Crystal, Space group, Case, Theory, Result
Mg6NbO8, Pmma, -, r2SCAN meta-GGA, modulus of rigidity 99 GPa; modulus of elasticity in tension 246 GPa
In4Ga3Al, I4/mmm, (101) surface, r2SCAN+rVV10, surface energy γ 0.54 J/m^2
Ga2Mg3Sr, P6/mmm, -, r2SCAN meta-GGA, bulk modulus K 41 GPa
CsFeF6, R-3, -, HSE06 hybrid DFT, ΔH_f -2.19 eV atom⁻¹